DFT results

With PBEsol, we obtain for randomly placed Mg atoms on Al sites in Al3Sc in Pm-3m (12.0 per 100 lattice sites, or 16% of the Al sites) a density of states at the Fermi level of 0.35 states/(eV atom).
Calculations on Ti₆₀B₁₅N₂₅ as a non-crystalline solid (melt-and-quench method) with PBEsol (remark: some light atoms bonded to each other; a learned potential made the glass) yield a density of states at the Fermi level of 0.63 states/(eV atom).
With RPBE on rescaled r²SCAN geometries, we obtain for a freestanding 1.22-nm-thick (100)-oriented thin film of PtAl in P2₁3 (10 atomic layers thick, Al/Pt termination on both sides, each cut 0.92 Å above the adjacent Al/Pt layer, ordered F adsorption on the top side at a coverage of 4.2 atoms/nm²) a density of states at the Fermi level (per atom of the conductor) of 0.240 states/(eV atom).
Calculations on a freestanding 1.83-nm-thick (101)-oriented thin film of Al₃Ti in I4/mmm (tI8 D0₂₂ lattice, 21-layer slab cut 0.87 Å above the next Al layer, Al termination top and bottom) with PBEsol on rescaled r²SCAN geometries yield a density of states at the Fermi level of 0.395 states/(eV atom).
Calculations on zinc atoms randomly occupying aluminum lattice sites in NiAl in Pm-3m (c = 25.0/100 per lattice site, or 50% relative to Al sites only) with r²SCAN on PBEsol geometries yield a density of states at the Fermi level of 0.48 states/(eV atom).
With PBEsol + non-self-consistent spin-orbit coupling on rescaled r²SCAN geometries, we obtain for a free-standing 4.03 nm thick (110) film of OsAl in Pm-3m (19 atomic layers) a density of states at the Fermi level of 0.673 states/(eV atom).
With r²SCAN on PBEsol geometries, we obtain for randomly placed Al atoms on Co sites in CoAl in Pm-3m (6.1 per 100 lattice sites, or 12% of the Co sites, begun with parallel moments) (remark: this functional tends to overestimate metals' moments) a density of states at the Fermi level of 0.34 states/(eV atom).
With r²SCAN on PBEsol geometries, we obtain for randomly placed C atoms on Ru sites in RuSi in Pm-3m (6.1 per 100 lattice sites, or 12% of the Ru sites) (remark: the lattice partly rebuilt itself on relaxing) a density of states at the Fermi level of 0.20 states/(eV atom).
With LDA on PBEsol geometries, we obtain for zinc atoms randomly occupying cobalt lattice sites in CoSi₂ in Fm-3m (c = 2.9/100 per lattice site, or 9% relative to Co sites only) a density of states at the Fermi level of 0.26 states/(eV atom).
Calculations on molybdenum atoms randomly occupying silicon lattice sites in MoSi₂ in I4/mmm (9% of Si sites or 5.8 defects per 100 total sites, initial magnetic moments parallel) with LDA on PBEsol geometries (remark: run without spin, though such a defect may be magnetic; relaxed without spin) yield a density of states at the Fermi level of 0.27 states/(eV atom).
Calculations on a free-standing 0.95 nm diameter [0001] nanowire of VSi2 in P6222 (36 atoms per repeat, as V12Si24) with r²SCAN (remark: magnetic here, unlike the bulk, perhaps spuriously) yield a density of states at the Fermi level of 0.206 states/(eV atom).
Calculations on a freestanding 0.82-nm-diameter nanowire oriented along the [0001] direction of Al₃Ir in P6₃/mmc (27 atoms per unit cell, composition Al₂₀Ir₇) with PBEsol + non-self-consistent spin-orbit coupling on rescaled r²SCAN geometries (remark: partly reconstructed from the ideal cut) yield a density of states at the Fermi level of 0.290 states/(eV atom).
With LDA on PBEsol geometries, we obtain for antisite disorder in CaSi in Cmcm (long-range order parameter 0.75, where 1 is ordered and 0 random) (remark: the lattice partly rebuilt itself on relaxing; a cell changed shape, which a film might not allow) a density of states at the Fermi level of 0.39 states/(eV atom) and an energy above the perfect crystal of 0.204 eV/atom.
With r²SCAN on rescaled PBEsol geometries, we obtain for a freestanding 1-nm-thick (111)-oriented thin film of Ni in Fm-3m (5-layer slab) a density of states at the Fermi level of 1.03 states/(eV atom).
Calculations on randomly placed Mg atoms on Al sites in IrAl in Pm-3m (11.8 per 100 lattice sites, or 24% of the Al sites) with LDA on PBEsol geometries yield a density of states at the Fermi level of 0.13 states/(eV atom).
With RPBE on rescaled r²SCAN geometries, we obtain for a freestanding 0.46-nm-diameter nanowire oriented along the [2-1-10] direction of Ni₂Al₃ in P-3m1 (5 atoms per unit cell, composition Al₃Ni₂) a density of states at the Fermi level of 0.415 states/(eV atom).
Calculations on a freestanding 1.02-nm-diameter nanowire oriented along the [010] direction of TiSi in Pnma (20 atoms per unit cell, composition Ti₁₀Si₁₀) with RPBE on rescaled r²SCAN geometries yield a density of states at the Fermi level of 0.696 states/(eV atom).
Calculations on Ta₇₂Al₁₈N₁₀ as a non-crystalline solid (melt-and-quench method) with PBEsol (remark: a learned potential made the glass) yield a density of states at the Fermi level of 0.64 states/(eV atom).
With PBEsol, we obtain for randomly placed Sb atoms on Cu sites in Cu in Fm-3m (12.0 per 100 lattice sites) (remark: the lattice partly rebuilt itself on relaxing; a cell changed shape, which a film might not allow) a density of states at the Fermi level of 0.30 states/(eV atom).
With RPBE on rescaled r²SCAN geometries, we obtain for a freestanding 0.47-nm-thick (112)-oriented thin film of Al₃Hf in I4/mmm (TiAl3-type structure, 2-atomic-layer film) a density of states at the Fermi level of 0.285 states/(eV atom).
With PBEsol, we obtain for a freestanding 0.68-nm-thick (111)-oriented thin film of Pt in Fm-3m (slab of 3 atomic layers, ordered H adlayer (7.5 atoms/nm²) on the top surface) a density of states at the Fermi level (per atom of the conductor) of 1.81 states/(eV atom).
With PBEsol, we obtain for Ti₅₄N₃₆O₁₀ as a non-crystalline solid (melt-and-quench method) (remark: one sample is partly crystalline; a learned potential made the glass) a density of states at the Fermi level of 0.51 states/(eV atom).
With r²SCAN on PBEsol geometries, we obtain for fluorine atoms randomly occupying carbon lattice sites in WC in P-6m2 (c = 11.8/100 per lattice site, or 24% relative to C sites only) (remark: many defects may have changed form on relaxing) a density of states at the Fermi level of 0.30 states/(eV atom).
With LDA on PBEsol geometries, we obtain for fluorine atoms randomly occupying molybdenum lattice sites in Mo in Im-3m (defect-to-lattice-site ratio 12.0:100) (remark: the lattice partly rebuilt itself on relaxing) a density of states at the Fermi level of 0.65 states/(eV atom).
With r²SCAN, we obtain for a freestanding 1.24-nm-thick (010)-oriented thin film of TiSi₂ in Fddd (a the smallest lattice constant and c the largest, thickness 18 atomic layers, Si outermost on each face with the cut 0.72 Å above the next Ti layer, ordered one-sided adsorption of 4.9 F atoms per square nanometer on top) a density of states at the Fermi level (per atom of the conductor) of 0.387 states/(eV atom).
Calculations on a free-standing 0.65 nm thick (111) film of HfN in Fm-3m (5 atomic layers, both faces Hf-terminated) with PBEsol on rescaled r²SCAN geometries yield a density of states at the Fermi level of 0.857 states/(eV atom).
Calculations on a freestanding 2.99-nm-thick (0001)-oriented thin film of Cu₂Al₃ in P-3m1 (30 atomic planes, both surfaces ending in Al 0.95 Å above the adjacent Cu plane as cut) with RPBE on rescaled r²SCAN geometries (remark: run without spin, though it may be magnetic) yield a density of states at the Fermi level of 0.361 states/(eV atom).
With PBEsol, we obtain for Ta₃₆Si₅₄C₁₀ as a non-crystalline solid (melt-and-quench method) (remark: some light atoms bonded to each other; a learned potential made the glass) a density of states at the Fermi level of 0.42 states/(eV atom).
With PBEsol, we obtain for ruthenium atoms randomly occupying tantalum lattice sites in Ta in Im-3m (defect-to-lattice-site ratio 3.0:100) a density of states at the Fermi level of 1.1 states/(eV atom).
With PBEsol, we obtain for randomly placed Pt atoms on Ni sites in NiSi2 in Fm-3m (12.1 per 100 lattice sites, or 36% of the Ni sites) a density of states at the Fermi level of 0.28 states/(eV atom).
With PBEsol, we obtain for amorphous Mo36Si24C40 (melt-quenched) (remark: some light atoms bonded to each other; a learned potential made the glass) a density of states at the Fermi level of 0.40 states/(eV atom).
With LDA on PBEsol geometries, we obtain for randomly placed F atoms on Si sites in NiSi in Pnma (6.2 per 100 lattice sites, or 12% of the Si sites) (remark: many defects may have changed form on relaxing; a cell changed shape, which a film might not allow) a density of states at the Fermi level of 0.32 states/(eV atom).